formula & space group & case & functional & remark & result \\
\hline
Sc2Zn & Pnma & (100) surface, 12.3 Å film & DFT (PBEsol) & - & WF 2.99 eV \\
monoclinic In$_{2}$Ge$_{2}$O$_{7}$ & - & point defect Re$_\text{Ge}$, 1 out of 8 & r2SCAN meta-GGA & - & cell parameter a 6.702 angstrom; cell parameter along the b axis 8.905 angstrom; cell length c 4.983 angstrom; relative change in volume per atom 1.928 % \\
Ge & P4$_{3}$2$_{1}$2 & point defect Mg$_\text{Ge}$ (site 1 of 2), 1 out of 48 & HSE06 hybrid DFT & doubtful: it includes the strain energy of another functional's geometry & substitutional energy 1.55 eV \\
Sr2VN3 & C2/c & Ti substituting for V, 1 in 4 & DFT (PBEsol) & - & net spin magnetic moment per cell 0.995 μ_B; highest spin moment of any atom 0.172 μ_B \\
CuSn4 & P4/nbm & (101) surface, 6.4 Å film & r2SCAN meta-GGA & - & average distance from each atom to its closest neighbor 2.639 angstrom; slab thickness between the outermost nuclei 5.815 angstrom; shortest interatomic distance 2.592 angstrom \\
NiTe & R3m & (11$\bar{2}$0) slab, slab thickness = 10.3 Å & r2SCAN meta-GGA & - & WF 4.76 eV \\
CuV$_{2}$O$_{6}$ & P$\bar{1}$ & (110) slab, slab thickness = 9.6 Å & DFT (PBEsol) & - & average distance from each atom to its closest neighbor 1.712 angstrom; slab thickness between the outermost nuclei 10.35 angstrom; shortest interatomic distance 1.586 angstrom \\
In$_{3}$S$_{4}$ & I4$_{1}$/amd & point defect Zn$_\text{In}$ (6-fold site), 1 out of 12 & r2SCAN meta-GGA & - & mean dopant–neighbour distance over the 6 closest atoms 2.561 angstrom; relative change in volume per atom -2.310 % \\
Rb2PdH4 & P42/mnm & (100) surface, 14.5 Å film & BEEF-vdW & - & E$_{vac}$ − E$_{VBM}$ 4.58 eV \\
FeCoPd$_{2}$Mn$_{2}$Ni$_{2}$ & P2/m & - & DFT (PBEsol) & doubtful: the cells may be in different spin or electronic states, so their differences needn't come from the stated change & energy relative to the composition-weighted average of CoPdMnNi and FePdMnNi in their R$\bar{3}$m forms -49.41 meV/atom \\
YbPdCu$_{4}$ & F$\bar{4}$3m & point defect Y$_\text{Yb}$, 1 out of 4 & r2SCAN meta-GGA & doubtful & substitutional energy -0.36 eV \\
Y$_{4}$ZnGa$_{3}$ & Imm2 & (010) slab, slab thickness = 10.7 Å & HSE06 hybrid DFT & - & density of states within about 0.2 eV of the Fermi energy 0.748 states/eV per atom \\